First-principles data

HSE06 on r2SCAN+rVV10 geometries gives the 180-degree domain wall lying in (010) in ferroelectric Pca21 Hf0.75Zr0.25O2 (with the tetragonal pattern kept and the polar layers shifted by half a cell, cations ordered with one Zr in each 12-atom cell) (remark: not checked against measurements; the cell's two walls differ) a DW energy of 322.7 mJ/m² and a barrier for the whole wall to move one step, with oxygen staying in its cation tetrahedron of 44.3 mJ/m².
PBEsol ΔSCF on r2SCAN geometries predicts that the (P(Ge) + H(i)) complex in zinc-blende SiGe (an ordered alloy, charge 0, atom: Si with 1 P at 2.31 Å and 3 Ge at 2.40 to 2.42 Å, 2.3 Å from the defect) (remark: such values missed their lab check; one k-point can split like atoms by about 0.3 eV; the frozen core may make Si's shifts 10 to 20% too large) has a change in silicon 2p binding energy from its perfect-crystal value of 0.35 eV.